| Crystal | Space group | Method | Remark | Relative energy vs. I-42m ordering [meV/atom] |
|---|---|---|---|---|
| Ga2GeMgN4 | Pmm2, #25 | DFT-PBEsol | doubtful: it relaxed to a cell whose proportions differ from the given one's by over 8% | 59.37 |
| copper cadmium germanium selenide | P1, #1 | DFT-HSE06 | doubtful: it includes the strain energy of another functional's geometry | 17.24 |